At the r2SCAN level, hexagonal InPt₂Y in P6₃/mmc, No. 194 shows a states at the Fermi level per eV per atom of its element (Y 4d) of 0.62, a states at the Fermi level per eV per atom of its element (Pt 5d) of 0.23, a states at the Fermi level per eV per atom of its element (In 5s) of 0.048 and a states at the Fermi level per eV per atom of its element (In 5p) of 0.81. At the r2SCAN level, tetragonal MgSc₂La in P4mm, No. 99 shows a states at the Fermi level per eV per atom of its element (La 5d) of 1.21, a states at the Fermi level per eV per atom of its element (La 4f) of 0.13 and a states at the Fermi level per eV per atom of its element (Sc 3d) of 0.75.